Computed values

Calculations on Na2TiFCl4 (space group P4/mmm) with PBEsol yield a N(E) within ~0.2 eV of EF of 0.549 states/eV per atom, a spin polarisation near the Fermi level of 100 % and a max. atomic spin moment ms of 0.863 μ_B.
Calculations on monoclinic Ce2IrGe (space group P21/m) with rMS-RPBEl yield a N(E) within ~0.2 eV of EF of 1.714 states/eV per atom, a spin polarisation near the Fermi level of 53.10 % and a max. atomic spin moment ms of 0.480 μ_B.
Calculations on tetragonal Mg2ScPd3 (space group P4/mmm) with BLYP yield a N(E) within ~0.2 eV of EF of 0.451 states/eV per atom.
Calculations on monoclinic Si2SnGe (space group C2/m) with PBEsol (remark: doubtful: a label or description may not fit the structure that was computed) yield a N(E) within ~0.2 eV of EF of 0.479 states/eV per atom.